Calculated properties

PBE predicts that Hf₂Si₃GeN₈ (Cm, monoclinic) (remark: doubtful: it includes the strain energy of another functional's geometry) has a ΔH_mix relative to HfGe₂N₄ (R3m) and HfSi₂N₄ (R3m) of 16.14 meV/atom.